DFT results

formula & space group & case & theory & remark & phonon heat conductivity at a temperature of 200 K [W/(m·K)] & phonon heat conductivity at a temperature of 400 K [W/(m·K)] & phonon heat conductivity at a temperature of 600 K [W/(m·K)] \\
\hline
4H-SiC & P63mc & interstitial Cl, 4H polytype, charge +1, no free-carrier scattering, 1e20 defects/cm³, averaged over directions & r2SCAN + T-matrix and Boltzmann transport & this method missed its lab check on dopants that give free carriers; the defect's scattering is probably a little low & 378 & 150 & 100 \\